DFT results

Calculations on Ge3MgO12Zn5 (P1, #1) with DFT-PBEsol yield an atomic volume of 13.3 Å³/atom. With DFT (r2SCAN), we obtain for 4H-germanium carbide an atomic volume of 11.9 Å³/atom. With DFT-PBEsol, we obtain for Ni4Ru8TiV3 (I4/mmm, #139) an atomic volume of 12.5 Å³/atom. With DFT-PBEsol, we obtain for Ag5Cu3 (R-3m, #166) an atomic volume of 14.9 Å³/atom. Calculations on Al3CuFe2 (P4/mmm, #123) with SevenNet-0 (machine-learned potential) yield an atomic volume of 12.1 Å³/atom. With DFT (r2SCAN), we obtain for O4VW (I41md, #109) an atomic volume of 10.5 Å³/atom. Calculations on AlMo5PtTi (Pmm2, #25) with EAM (force field) yield an atomic volume of 16.4 Å³/atom. Calculations on RbSc5Se6Te2 (Cm, #8) with DFT (r2SCAN) yield an atomic volume of 27.8 Å³/atom. Calculations on L12 Cu3Pt with PET-OMat-S (machine-learned potential) yield an atomic volume of 12.8 Å³/atom. Calculations on Al6Co2Ni2RhRu (Pmm2, #25) with MACE-MPA-0 (machine-learned potential) yield an atomic volume of 12.4 Å³/atom. With DFT (r2SCAN), we obtain for Ga6MnZn6 (C2/m, #12) an atomic volume of 15.8 Å³/atom. Calculations on Au3C6Li2Na (R32, #155) with DFT-PBEsol yield an atomic volume of 17.2 Å³/atom. With EAM (force field), we obtain for Ag3Cu2Pd2 (Cm, #8) an atomic volume of 15.0 Å³/atom. With DFT (r2SCAN), we obtain for Fe6PdPt3Ni4 (P1) an atomic volume of 12.7 Å³/atom. Calculations on Al5Cu4GaSc2 (Cmmm, #65) with DFT (r2SCAN) yield an atomic volume of 15.5 Å³/atom. With DFT-PBEsol, we obtain for As2Ca3Hg2P2 (Cm, #8) an atomic volume of 22.3 Å³/atom.